{"formula": "ScAlN2", "sg": "P4/mmm", "case": "(110) surface, 17.2 Å film", "xc": "DFT (PBE)", "ionization potential [eV]": 3.59}